Formula  Symmetry  Method  Result  experiment
SnGeSb2Te5  Cm  GGA-PBE  unit-cell edge length a 13.90 Å; unit-cell parameter b 6.212 Å; unit-cell edge length c 9.809 Å; crystallographic density D$_x$ 5.912 g/cc; ⟨d$_{NN}$⟩ 2.904 Å; conventional unit-cell parameter β 134.6 degrees  SnGeSb2Te5 (trigonal, P-3m1): density = 6.46 g/cm³ (X-ray density)
cubic CuAl  Pm-3m, #221  GGA-PBE  unit-cell edge length a 2.994 Å; crystallographic density D$_x$ 5.600 g/cc; ⟨d$_{NN}$⟩ 2.593 Å; average distance between Cu and its 8 nearest neighbours 2.593 Å  CuAl (η, C2/m): density = 5.31 g/cm³